Calculations on Mn3Pd6Bi [C2/m, No. 12] with r2SCAN yield a ρ of 10.55 g cm⁻³ and an electronic density of states at the Fermi level N(E_F) of 0.269 per eV per atom. With HSE06, we obtain for Mg2BeTe3 [Cmc2_1, No. 36] a computed energy gap of 3.5 eV. Calculations on orthorhombic Ni2Si(100) (treated as non-magnetic) with r2SCAN yield a work function of 4.8 eV. In the lab, Ni2Si (Pnma) shows a work function of 4.9 eV. Calculations on Fe3Al8(10-1) [C2/c, No. 15] with r2SCAN yield a F adsorption energy (r2SCAN) of -2.18 eV.